We ran r2SCAN+rVV10 on a ferroelectric o-phase (Pca21) Hf0.5Zr0.5O2 (111) layer between two grounded Ru (0001) contacts (6 cation planes thick, ordered alloy, hcp Ru strained to fit the film, abrupt single-domain model, polarization counted from cubic fluorite, with Al in place of all the outermost cations and 1/2 O removed for each outermost cation at its top interface, polarized away from the top interface, planes counted from the interface that the polarization points away from) (remark: not checked against measurements) and found that its avg. cation Bader charge, cation plane no. 1 is 2.44 e, its avg. cation Bader charge, cation plane no. 2 is 2.67 e, its avg. cation Bader charge, cation plane no. 3 is 2.67 e, its avg. cation Bader charge, cation plane no. 4 is 2.67 e, its avg. cation Bader charge, cation plane no. 5 is 2.67 e and its avg. cation Bader charge, cation plane no. 6 is 2.52 e.